Calculated properties

When Eu5O4(SeO3)2I3 (space group C2/m) is calculated with DFT-r2SCAN, the unsigned on-site spin magnetic moment (Eu, w/ SOC) is 6.03 μ_B and the total spin magnetic moment with spin-orbit coupling is 29.95 μB per formula unit.

When VICl (space group C2/m) is calculated with r²SCAN+U+rVV10, the unsigned on-site spin magnetic moment (V, w/ SOC) is 2.51 μ_B.

We ran DFT-r2SCAN on NaPu(SO4)2 (space group I-4) and found that its unsigned on-site spin magnetic moment (Pu, w/ SOC) is 4.38 μ_B and its total spin magnetic moment with spin-orbit coupling is 4.86 μB per formula unit.

When TlPuSn2I8 (space group P2/m) is calculated with r²SCAN+U, the unsigned on-site spin magnetic moment (Pu, w/ SOC) is 4.76 μ_B and the total spin magnetic moment with spin-orbit coupling is 4.86 μB per formula unit.

When Cs4NaPu3Br12 (space group C2/m) is calculated with r²SCAN+U, the unsigned on-site spin magnetic moment (Pu, w/ SOC) is 5.16 μ_B and the total spin magnetic moment with spin-orbit coupling is 16.60 μB per formula unit.

When MnNi2Ir6 (space group P-1) is calculated with DFT-r2SCAN, the unsigned on-site spin magnetic moment (Mn, w/ SOC) is 3.41 μ_B.

We ran r²SCAN+U on Tl4FeF6 (space group P4/mnc) and found that its unsigned on-site spin magnetic moment (Fe, w/ SOC) is 3.42 μ_B.

We ran DFT-r2SCAN on Ta2FeB2 (space group Immm) and found that its unsigned on-site spin magnetic moment (Fe, w/ SOC) is 1.98 μ_B and its total spin magnetic moment with spin-orbit coupling is 2.03 μB per formula unit.

We ran DFT-r2SCAN on Ra2GdAg5S6 (space group C2/m) and found that its unsigned on-site spin magnetic moment (Gd, w/ SOC) is 6.93 μ_B.

When KNiAu3(CN)6 (space group P312) is calculated with DFT-r2SCAN, the unsigned on-site spin magnetic moment (Ni, w/ SOC) is 1.68 μ_B and the total spin magnetic moment with spin-orbit coupling is 2.00 μB per formula unit.

When CsCl-type YbIr is calculated with DFT-r2SCAN, the unsigned on-site spin magnetic moment (Yb, w/ SOC) is 0.43 μ_B and the total spin magnetic moment with spin-orbit coupling is 0.48 μB per formula unit.

We ran r²SCAN+rVV10 on Zr2VTe4 (space group C2/m) and found that its unsigned on-site spin magnetic moment (Zr, w/ SOC) is 0.15 μ_B and its unsigned on-site spin magnetic moment (V, w/ SOC) is 2.32 μ_B.